First-principles data

Formula, Symmetry, Case, Theory, Remark, Result, experimental value
tetragonal zircon BiVO4, I41/amd, -, WC, doubtful: it includes the strain energy of another functional's geometry, formation enthalpy -1.97 eV per atom, -
LiO, P63/mmc, started as wurtzite, DFT-PBEsol, -, atomic volume 9.4 Å³/atom, -
La3Ru2Pb3, C2/m, -, r²SCAN+SOC, -, DOS within ~0.2 eV of EF 0.558 states/eV per atom, -
MnAu5, C2/m, -, DFT-PBEsol, -, net magnetic moment μ 0.72 μ_B/atom, -
strontium iron niobate, I4/m, -, optPBE-vdW, not the ground state, maximum spin magnetic moment on a single atom 2.295 μ_B, -
Hf4InC3, P63/mmc, -, DFT (LDA), -, DOS within ~0.4 eV of EF 0.218 states/eV per atom, -
ZrSnS2Te2, P-3m1, -, r²SCAN+D3(BJ), -, density 5.550 g/cm³; average distance from each atom to its closest neighbor 2.745 Å; a 3.805 Å; unit cell dimension c 12.63 Å; average Zr-site bond length (6 nearest neighbors) 2.875 Å, -
ZnCd3Ta2Pd18, I4mm, -, DFT-HSE06, -, theoretical band gap 0.00 eV, -
C5N4, R3c, P = 3 GPa, GLLB-SC, -, average electron effective mass 1.93 m_0, -
Sc2Al3BN6, R3, on the lattice of Ga2Al3BN6, HSE06+BSE, -, binding energy of the first direct exciton 0.512 eV; spectral position of the lowest-energy bright exciton 4.303 eV; BSE refractive index at 589 nm 2.493, -
NiSiP2, P-4m2, (001) plane strained biaxially by +0.5%, DFT-PBEsol, -, DOS within ~0.2 eV of EF 0.407 states/eV per atom; ⟨vF⟩ 5.176 10⁵ m/s; strain energy 0.353 meV atom⁻¹; average in-plane stress (tensile positive) 0.519 GPa, -
Cd2Mn2SSe3, P1, +1.2% strain applied along the [001] axis, DFT-HSE06, -, theoretical band gap 2.34 eV, -
zinc telluride, P6422, (10-10) plane strained biaxially by -3%, DFT-r2SCAN, -, average electron effective mass 0.09 m_0, "unstrained ZnTe (cubic (Td), F-43m): electron mass = 0.12 m_e (single crystal)"
Hf4Mo, Fmmm, -, DFT-r2SCAN, -, DOS within ~0.2 eV of EF 1.375 states/eV per atom; energy relative to the R-3m phase 116.4 meV atom⁻¹, -
Ag2UF6, P-62m, -, SevenNet-0 (machine-learned potential), -, formation enthalpy -2.45 eV per atom, -
FePTe, P21/c, -, DFT-PBEsol, -, modulus of rigidity (Hill average) 115.0 GPa; aggregate Young's modulus Y (VRH) 272.4 GPa; νH 0.184; polycrystalline longitudinal sound velocity 6.343 km/s; aggregate shear-wave velocity VS 3.947 km/s, -
SrPt2SiGe, I4mm, -, DFT-PBEsol, -, density 10.19 g/cm³; average distance from each atom to its closest neighbor 2.624 Å; a 4.309 Å; unit cell dimension c 10.16 Å; average Pt-site bond length (4 nearest neighbors) 2.484 Å, -
TlInCl6, C2, -, rev-vdW-DF2, -, theoretical band gap 2.17 eV, -
Sc5HfAg4, P4/mmm, -, PET-OMat-S (machine-learned potential), without LO-TO splitting, highest-frequency Γ mode without LO–TO splitting 196 1/cm, -
AsS2, P63/mmc, -, PET-MAD-S 1.6 (machine-learned potential), doubtful: it includes the strain energy of another functional's geometry, energy relative to the P21 phase 454.6 meV atom⁻¹, -
LiIr2AgO6, R3, +1% strain applied along the [11-20] axis, MACE-MPA-0 (machine-learned potential), -, strain energy 0.451 meV atom⁻¹; uniaxial stress (tension positive) 1.336 GPa, -
Co2PtNi, P4/mmm, -, PET-OMat-S (machine-learned potential), -, formation enthalpy -0.07 eV per atom, -
YFe2S6, P-31m, -, DFT-r2SCAN, -, net magnetic moment μ 0.49 μ_B/atom, -
Hf3NbAl12, Im-3m, -, DFT-r2SCAN, -, density 6.011 g/cm³; average distance from each atom to its closest neighbor 2.847 Å; a 8.072 Å; average Hf-site bond length (12 nearest neighbors) 2.857 Å, -